Simulation summary

CaYCuSTe2 (Cmcm), strontium substitutional on calcium, 1 in 6 by CAM-B3LYP -> calculated largest gap near E_F 4.270 eV, calculated energy gap between occupied and unoccupied states 4.270 eV